GaAs(110), with one OH on each top Ga and one H on each top As, etch step *Ga + *OH + HF(g) + HF(g) → *Ga-F + HF(g) + H2O(g) (HF turning OH into H2O, with a second HF as the proton's relay), in-plane supercell area: 1.35 nm2 by r2SCAN+rVV10 (remark: the surface is metastable, as it has a lower form) → length of the Ga–F bond formed in the reaction, in the product geometry 1.79 angstrom